Simulation summary

crystal & space group & method & remark & ω$_{max}$(Γ) [cm-1] \\
\hline
Zn$_5$PbS$_6$ & P3m1 & PET-OMat-S (machine-learned potential) & without LO-TO splitting & 329 \\
ordered Sn$_{0.5}$Ge$_{0.5}$As & I$\bar{4}$2d & PET-OMat-S (machine-learned potential) & doubtful: it relaxed to a cell whose proportions differ from the given one's by over 8%; without LO-TO splitting & 235 \\